Cr4O5F2 (No. 15) / r²SCAN+U+rVV10 / V/N: 10.4 Å³ per atom
Al4Sn3Ta3S20 (P1) / r2SCAN / V/N: 22.9 Å³ per atom
Na3Er4CuPd24O32 (No. 44) / PBEsol / V/N: 11.7 Å³ per atom
MnGa14SnAs16 (manganese gallium tin arsenide) (No. 121) / r2SCAN / V/N: 23.2 Å³ per atom